Calculated properties

According to CCSD(T)//PBE0-D3(BJ), the gas-phase reaction NbI2 → NbI + I (remark: not checked against measurements) has an enthalpy of bond dissociation at 298 K of 356.8 kJ mol⁻¹.
According to PBE0-D3(BJ), the gas-phase reaction Fe(PF3)3 → Fe(PF3)2 + PF3 (remark: this method missed its lab check) has an enthalpy of bond dissociation at 298 K of 158.8 kJ mol⁻¹ and a molar reaction entropy Δ_rS_m at 298 K and 1 bar of 184 J/(mol K).
At the ωB97M-V//PBE0-D3(BJ) level, the gas-phase reaction Ga(vinyl)Cl2 → GaCl2 + vinyl (remark: not checked against measurements) shows an enthalpy of bond dissociation at 298 K of 346.3 kJ mol⁻¹, a ΔG (298 K, 1 bar) of 295 kJ mol⁻¹, a ΔG (500 K, 1 bar) of 258 kJ mol⁻¹ and a ΔG (700 K, 1 bar) of 223 kJ mol⁻¹.
According to ωB97M-V//PBE0-D3(BJ), the gas-phase reaction SnH3Me → SnH3 + Me has an enthalpy of bond dissociation at 298 K of 288.4 kJ mol⁻¹, a ΔG (298 K, 1 bar) of 243 kJ mol⁻¹, a ΔG (500 K, 1 bar) of 212 kJ mol⁻¹ and a ΔG (700 K, 1 bar) of 182 kJ mol⁻¹.
At the PBE0-D3(BJ) level, the gas-phase reaction Si(NMe2)(OH)3 → Si(OH)3 + NMe2 (remark: not checked against measurements) shows an enthalpy of bond dissociation at 298 K of 403.4 kJ mol⁻¹ and a molar reaction entropy Δ_rS_m at 298 K and 1 bar of 191 J/(mol K).
At the CCSD(T)//PBE0-D3(BJ) level, the gas-phase reaction BrF3 → BrF2 + F (remark: not checked against measurements) shows an enthalpy of bond dissociation at 298 K of 228.2 kJ mol⁻¹.
At the r2SCAN-D4//PBE0-D3(BJ) level, the gas-phase reaction TeH(NHMe) → TeH + NHMe (remark: not checked against measurements; spin-orbit coupling is treated only roughly) shows an enthalpy of bond dissociation at 298 K of 169.6 kJ mol⁻¹.
At the ωB97M-V//PBE0-D3(BJ) level, the gas-phase reaction GeCl3(dmp) → GeCl3 + dmp (dmp: 3-dimethylaminopropyl) (remark: not checked against measurements) shows an enthalpy of bond dissociation at 298 K of 332.5 kJ mol⁻¹, a ΔG (298 K, 1 bar) of 268 kJ mol⁻¹, a ΔG (500 K, 1 bar) of 223 kJ mol⁻¹ and a ΔG (700 K, 1 bar) of 178 kJ mol⁻¹.
According to ωB97M(2)//PBE0-D3(BJ), the gas-phase reaction ZrFCl3 → ZrCl3 + F (remark: not checked against measurements) has an enthalpy of bond dissociation at 298 K of 628.4 kJ mol⁻¹.
According to r2SCAN-D4//PBE0-D3(BJ), the gas-phase reaction Pd(CO)3 → Pd(CO)2 + CO (remark: not checked against measurements) has an enthalpy of bond dissociation at 298 K of 92.7 kJ mol⁻¹.
At the PBE0-D3(BJ) level, the gas-phase reaction SiF3(OCH2CF3) → SiF3 + OCH2CF3 (remark: not checked against measurements) shows an enthalpy of bond dissociation at 298 K of 491.9 kJ mol⁻¹ and a molar reaction entropy Δ_rS_m at 298 K and 1 bar of 185 J/(mol K).
At the ωB97M-V//PBE0-D3(BJ) level, the gas-phase reaction InEt2 → InEt + Et (remark: not checked against measurements) shows an enthalpy of bond dissociation at 298 K of 94.6 kJ mol⁻¹, a ΔG (298 K, 1 bar) of 46 kJ mol⁻¹, a ΔG (500 K, 1 bar) of 10 kJ mol⁻¹ and a ΔG (700 K, 1 bar) of -25 kJ mol⁻¹.
At the ωB97M-V//PBE0-D3(BJ) level, the gas-phase reaction TaCl3(OiPr)2 → TaCl3(OiPr) + OiPr (remark: not checked against measurements) shows an enthalpy of bond dissociation at 298 K of 406.7 kJ mol⁻¹, a ΔG (298 K, 1 bar) of 346 kJ mol⁻¹, a ΔG (500 K, 1 bar) of 303 kJ mol⁻¹ and a ΔG (700 K, 1 bar) of 260 kJ mol⁻¹.
According to CCSD(T)//PBE0-D3(BJ), the gas-phase reaction SnCl2(OiPr)2 → SnCl2(OiPr) + OiPr (remark: not checked against measurements) has an enthalpy of bond dissociation at 298 K of 325.1 kJ mol⁻¹.
According to PBE0-D3(BJ), the gas-phase reaction MnCp(CO)2(PF3) → MnCp(CO)2 + PF3 (remark: this method missed its lab check; a ground state's spin is unsure) has an enthalpy of bond dissociation at 298 K of 188.9 kJ mol⁻¹ and a molar reaction entropy Δ_rS_m at 298 K and 1 bar of 205 J/(mol K).
According to ωB97M(2)//PBE0-D3(BJ), the gas-phase reaction AuMe3(PEt3) → AuMe3 + PEt3 (remark: this method missed its lab check) has an enthalpy of bond dissociation at 298 K of 192.5 kJ mol⁻¹.
According to r2SCAN-D4//PBE0-D3(BJ), the gas-phase reaction Sb(nPr)3 → Sb(nPr)2 + nPr has an enthalpy of bond dissociation at 298 K of 213.3 kJ mol⁻¹.
According to ωB97M(2)//PBE0-D3(BJ), the gas-phase reaction MgCp2(py) → MgCp2 + pyridine (py: pyridine) (remark: not checked against measurements) has an enthalpy of bond dissociation at 298 K of 39.0 kJ mol⁻¹.
According to ωB97M(2)//PBE0-D3(BJ), the gas-phase reaction B(SiH3)Cl2 → BCl2 + SiH3 (remark: not checked against measurements) has an enthalpy of bond dissociation at 298 K of 361.1 kJ mol⁻¹.
According to r2SCAN-D4//PBE0-D3(BJ), the gas-phase reaction Ti(NMe2)3(iPr-amd) → Ti(NMe2)3 + iPr-amd (iPr-amd: N,N'-diisopropylacetamidinato) (remark: not checked against measurements) has an enthalpy of bond dissociation at 298 K of 371.9 kJ mol⁻¹.
At the ωB97M-V//PBE0-D3(BJ) level, the gas-phase reaction Y(dmamp)3 → Y(dmamp)2 + dmamp (dmamp: 1-dimethylamino-2-methyl-2-propoxo) (remark: not checked against measurements; the functionals disagree widely) shows an enthalpy of bond dissociation at 298 K of 552.1 kJ mol⁻¹, a ΔG (298 K, 1 bar) of 484 kJ mol⁻¹, a ΔG (500 K, 1 bar) of 435 kJ mol⁻¹ and a ΔG (700 K, 1 bar) of 387 kJ mol⁻¹.
At the ωB97M(2)//PBE0-D3(BJ) level, the gas-phase reaction PtMe2(cod) → PtMe2 + cod (cod: 1,5-cyclooctadiene) (remark: not checked against measurements) shows an enthalpy of bond dissociation at 298 K of 259.9 kJ mol⁻¹.
At the ωB97M-V//PBE0-D3(BJ) level, the gas-phase reaction SeH(NMe2) → SeH + NMe2 (remark: not checked against measurements) shows an enthalpy of bond dissociation at 298 K of 197.1 kJ mol⁻¹, a ΔG (298 K, 1 bar) of 148 kJ mol⁻¹, a ΔG (500 K, 1 bar) of 115 kJ mol⁻¹ and a ΔG (700 K, 1 bar) of 83 kJ mol⁻¹.
According to r2SCAN-D4//PBE0-D3(BJ), the gas-phase reaction V(tBu)Cl3 → VCl3 + tBu has an enthalpy of bond dissociation at 298 K of 166.7 kJ mol⁻¹.
According to ωB97M-V//PBE0-D3(BJ), the gas-phase reaction TiF → Ti + F (remark: a ground state's spin is unsure) has an enthalpy of bond dissociation at 298 K of 559.0 kJ mol⁻¹, a ΔG (298 K, 1 bar) of 529 kJ mol⁻¹, a ΔG (500 K, 1 bar) of 509 kJ mol⁻¹ and a ΔG (700 K, 1 bar) of 487 kJ mol⁻¹.
At the CCSD(T)//PBE0-D3(BJ) level, the gas-phase reaction TaCl4(SMe) → TaCl4 + SMe (remark: not checked against measurements) shows an enthalpy of bond dissociation at 298 K of 266.3 kJ mol⁻¹.
According to ωB97M-V//PBE0-D3(BJ), the gas-phase reaction Zr(CH2Ph)Cl3 → ZrCl3 + CH2Ph (remark: not checked against measurements) has an enthalpy of bond dissociation at 298 K of 261.1 kJ mol⁻¹, a ΔG (298 K, 1 bar) of 209 kJ mol⁻¹, a ΔG (500 K, 1 bar) of 171 kJ mol⁻¹ and a ΔG (700 K, 1 bar) of 134 kJ mol⁻¹.
According to ωB97M-V//PBE0-D3(BJ), the gas-phase reaction BCl2Br → BCl2 + Br (remark: not checked against measurements) has an enthalpy of bond dissociation at 298 K of 415.1 kJ mol⁻¹, a ΔG (298 K, 1 bar) of 375 kJ mol⁻¹, a ΔG (500 K, 1 bar) of 348 kJ mol⁻¹ and a ΔG (700 K, 1 bar) of 321 kJ mol⁻¹.
According to ωB97M-V//PBE0-D3(BJ), the gas-phase reaction BF2Cl → BFCl + F (remark: not checked against measurements) has an enthalpy of bond dissociation at 298 K of 706.6 kJ mol⁻¹, a ΔG (298 K, 1 bar) of 663 kJ mol⁻¹, a ΔG (500 K, 1 bar) of 632 kJ mol⁻¹ and a ΔG (700 K, 1 bar) of 602 kJ mol⁻¹.
At the r2SCAN-D4//PBE0-D3(BJ) level, the gas-phase reaction Pd(dmap)2 → Pd(dmap) + dmap (dmap: 1-dimethylamino-2-propoxo) (remark: not checked against measurements) shows an enthalpy of bond dissociation at 298 K of 393.3 kJ mol⁻¹.
At the ωB97M-V//PBE0-D3(BJ) level, the gas-phase reaction Se(nPr)2 → Se(nPr) + nPr shows an enthalpy of bond dissociation at 298 K of 263.2 kJ mol⁻¹, a ΔG (298 K, 1 bar) of 203 kJ mol⁻¹, a ΔG (500 K, 1 bar) of 161 kJ mol⁻¹ and a ΔG (700 K, 1 bar) of 118 kJ mol⁻¹.
According to ωB97M-V//PBE0-D3(BJ), the gas-phase reaction PdCp(allyl) → PdCp + allyl (remark: not checked against measurements; unsure, as CCSD(T) disagrees; a structure keeps a stray imaginary mode) has an enthalpy of bond dissociation at 298 K of 279.3 kJ mol⁻¹, a ΔG (298 K, 1 bar) of 221 kJ mol⁻¹, a ΔG (500 K, 1 bar) of 181 kJ mol⁻¹ and a ΔG (700 K, 1 bar) of 140 kJ mol⁻¹.